First-principles data

Task: estimate the PET-MAD-S 1.6+D3(BJ) (machine-learned potential) result for KCuCl2 (I-42d) (remark: doubtful: it relaxed to a cell whose proportions differ from the given one's by over 8%).
Answer: lowest zone-center optical phonon frequency (negative if imaginary) 55.79 1/cm

Task: estimate the rev-vdW-DF2 result for GeSiC2 (P-6m2) (at 3 GPa).
Answer: calculated band-gap energy 1.17 eV

Q: What does DFT-PBEsol give for tetragonal CdY2Ag intermetallic (P4/mmm) (+1.2% (001) biaxial strain) (remark: doubtful: differences from other cells or methods may come from unequal k-meshes, smearings or other settings; without LO-TO splitting)?
A: The maximum zone-center phonon frequency (no LO-TO splitting) is 147 1/cm.

Task: estimate the DFT-PBEsol result for cubic osmium disilicide (OsSi2) (Fm-3m) (using the FeSi2 cell parameters).
Answer: DOS near EF (about ±0.2 eV) 0.521 states/eV per atom and ⟨vF⟩ 7.542 10⁵ m/s

Q: What does DFT-PBEsol give for monoclinic sodium triniobate (NaNb3O8) (C2/c) (remark: without LO-TO splitting)?
A: The maximum zone-center phonon frequency (no LO-TO splitting) is 883 1/cm.

Q: What does vdW-DF-C09 give for orthorhombic Cd2Al intermetallic (Cmmm)?
A: The DOS near EF (about ±0.2 eV) is 0.322 states/eV per atom.

Task: estimate the DFT-PBEsol result for rhombohedral cadmium indium hafnium oxide CdIn2HfO6 (R3).
Answer: lowest zone-center optical phonon frequency (negative if imaginary) 99.48 1/cm, direction-averaged optical dielectric constant 4.939, static refractive index n(0) averaged over directions 2.222 and optical anisotropy Δn (ne − no) -0.085

Q: What does hybrid DFT (HSE06) give for monoclinic Li2BiAsO6 (C2)?
A: The calculated band-gap energy is 3.37 eV.

Q: What does DFT (r2SCAN) give for orthorhombic cesium platinum sulfide Cs2PtS2 (Immm)?
A: The harmonic average of the effective mass of holes over crystal directions is 1.131 m_e.

Task: estimate the WC result for orthorhombic magnesium cadmium mercury sulfide MgCd2HgS4 (Amm2) (remark: doubtful: it includes the strain energy of another functional's geometry).
Answer: ΔHf -0.72 eV/atom

Task: estimate the DFT-PBEsol result for monoclinic Ba2La4S5O3 (Cm).
Answer: ΔHf -2.52 eV/atom

Task: estimate the hybrid DFT (HSE06) result for triclinic In2SnTe4S (P1) (remark: doubtful: it includes the strain energy of another functional's geometry).
Answer: ΔHf -0.28 eV/atom

Q: What does DFT-PBEsol give for monoclinic ordered Cs0.25Rb0.75Cl2 (Cm)?
A: The ΔHf is -1.41 eV/atom.

Q: What does DFT-PBEsol give for orthorhombic tantalum pentoxide (Ta2O5) (Pmmn) (+0.8% (100) biaxial strain)?
A: The Γ-point frequency of the computational cell's topmost phonon branch is 972.9 1/cm, the energy relative to the unstrained structure is 2.014 meV/atom and the half-trace of the in-plane stress tensor (compression negative) is 2.821 GPa.

Q: What does DFT-PBEsol give for LaNi4Sn (Cmmm)?
A: The incompressibility is 138 GPa.

Task: estimate the SevenNet-l3i5 (machine-learned potential) result for tetragonal TaIr2Cu intermetallic (P4/mmm).
Answer: lowest zone-center optical phonon frequency (negative if imaginary) 87.25 1/cm